Computed values

Crystal  Symmetry  Method  ZnSbI–ZnPI mixing energy (Cmcm endmembers as reference) [meV/atom]
Zn4Sb3PI4  Cm  DFT (LDA)  2.582